First-principles data

[r²SCAN ΔSCF] amorphous In-Ga-Zn-O (In:Ga:Zn = 3:2:1), In atom (with a share of the trapped electrons; neighbours O at 2.15, 2.17, 2.29 and 2.44 Å; nearest metal Zn at 2.75 Å; 3.81 Å from the defect) at interstitial H (charge -1; as a hydroxyl; nearest metals Zn at 2.4 Å, Ga at 2.4 Å, Ga at 2.5 Å, Ga at 2.7 Å and In at 2.9 Å) (remark: not checked against measurements; a learned potential made the glass; metals trap two of the electrons, and in HSE06 such forms are almost never as stable as charge +1; includes a lasting rearrangement of the glass; without the cell's charged background, about 0.2 eV higher per unit of positive charge): core-level In 3d binding-energy shift (relative to its element's mean in the defect-free film) = -0.01 eV
[HSE06 ΔSCF on r²SCAN geometries] amorphous In-Ga-Zn-O (In:Ga:Zn = 3:1:1), In atom (with a share of the trapped electrons; neighbours O at 2.05, 2.14, 2.26 and 2.26 Å; nearest metal In at 3.01 Å; 1.89 Å from the defect) at an O vacancy (charge 0; the missing O was bonded to 3 In; nearest metals In at 1.7 Å, In at 1.9 Å, In at 2.0 Å, In at 3.6 Å and Zn at 3.7 Å) (remark: not checked against measurements; a learned potential made the glass): core-level In 3d binding-energy shift (relative to its element's mean in the defect-free film) = -0.05 eV